Crystal & Symmetry & System & Functional & Remark & Net spin on the atom (in its Voronoi cell) [electrons] \\
\hline
hafnium oxide & Pca2₁ & F(O)-Ti(Hf), charge 0, spin 1/2, on the O site with 3 Hf at a mean 2.10 Å, about C1 symmetry, nucleus: Ti with 6 O at 2.04 to 2.39 Å and 1 F at 2.15 Å, part of the defect and with the most spin & r2SCAN on HSE06 geometries & the electron may be partly the host's own & 0.898 \\
4H-silicon carbide & - & point defect Hg(Si), 4H polytype, charge 0, spin 1, on the hexagonal site of Si, about Cs symmetry, nucleus: C with 4 Si at 1.88 to 1.89 Å, 2.88 Å from the atom with the most spin, mean of 2 alike & r2SCAN on HSE06 geometries & - & 0.047 \\